DFT results

formula; system; functional; remark; result
oxygen vacancy near the interface of silicon (001) with HfSiO4; in amorphous HfSiO4, 0.4 Å from interface 1 (HfSiO4 on the top Si(001) surface), site bonded to 1 Hf and 1 Si; DFT-HSE06; one site in one model; "net spin moment (charge state +2) 0.00 μB; shortest distance across the vacancy, Si-Hf (charge state +2) 4.13 Å"
one W atom on suspended single-layer 1H-MoTe2 with one O substituting for Te on the upper side; adsorption site on approach from below; r2SCAN+rVV10; -; "Bader charge of W 0.32 e; Hirshfeld moment of W 3.98 μB; net spin moment 6 μB; shortest W-Te distance 2.68 Å"
nitrogen incorporated in place of oxygen in an amorphous In-Ga-O network (In-to-Ga ratio of 1 to 2); O site originally coordinated by four Ga atoms at 1.88, 1.94, 2.03 and 2.07 Å; HSE06 (relaxed in HSE06); "a learned potential made the glass; not checked against measurements, and a related check on crystals missed; one site in one model"; "reaction energy of filling the O vacancy (negative if favourable) (from ½N2, charge 0 when empty and -1 when filled, Fermi level at the conduction band minimum) 0.28 eV; reaction energy of filling the O vacancy (negative if favourable) (from ½N2, charge +2 when empty and -1 when filled, Fermi level at the conduction band minimum) -0.08 eV"
surface reaction Ir(CH2CHCH2)3(ads) → Ir(CH2CHCH2)2(CH2CHCH)(ads) + H(ads) on Al/Ir-terminated IrAl(110) initially covered with CH2CHCH2 at 2.8 per nm²; surface cell area 1.79 nm²; rev-vdW-DF2; "this method missed its lab check on clean surfaces' barriers; the clean surface was searched harder than the layer; it binds differently on the clean surface"; energy of the transition state less that on the clean surface, both relative to the gas 0.27 eV
GaBr3 adsorbed on the clean Cu(111) surface; undissociated, 1.14 molecules/nm²; vdW-DF2; at best metastable, as a reacted form is lower in r2SCAN+rVV10; shortest bond from adsorbate Ga to surface Cu 2.64 Å
transition structure for MoH(CH3O)Cl4 formation from MoCl4 and CH3OH by gas-phase oxidative addition; singlet-state reaction; ωB97X-D3(BJ); -; "O-H distance (breaking bond) 1.45 Å; O-H Mayer bond order (breaking bond) 0.16; Mo-O distance (forming bond) 2.04 Å; Mo-O Mayer bond order (forming bond) 0.74; Mo-H distance (forming bond) 1.63 Å; Mo-H Mayer bond order (forming bond) 0.71"
4H-SiC; Na incorporated on the C sublattice, 4H polytype, hexagonal C site, charge state +3, Na relaxed off-center, resembling a vacancy-interstitial pair, free-carrier scattering neglected, directionally averaged; PBEsol (partly with r2SCAN force constants) + T-matrix and Boltzmann transport; "the same calculation in r2SCAN missed its lab check on dopants that give free carriers; the defect's scattering is probably a little low; from a small supercell, whose images affect the defect strongly; rough, as a distortion around the defect is nearly unstable"; "lattice thermal conductivity at 300 K (1e17 defects/cm³) 421 W/(m K); lattice thermal conductivity at 300 K (1e18 defects/cm³) 395 W/(m K); lattice thermal conductivity at 300 K (1e19 defects/cm³) 292 W/(m K); lattice thermal conductivity at 300 K (1e20 defects/cm³) 126 W/(m K)"
a-InGaZnO4 (cooling rate 3 K/ps); "O atom (bonded to 1 Ga and 3 Zn; 3.26 Å from the defect) at an O vacancy holding one H (charge -1; as H on metal; the missing O was bonded to 2 In and 1 Zn; nearest metals Zn at 1.4 Å, Ga at 1.5 Å, In at 2.4 Å, Zn at 2.9 Å and Zn at 3.5 Å)"; LAK on r2SCAN geometries; "such values missed their lab check; a learned potential made the glass; metals trap two of the electrons, and in HSE06 such forms are almost never as stable as charge +1; the sign means little, as η is near 1"; quadrupole coupling C_Q of ¹⁷O -2.30 MHz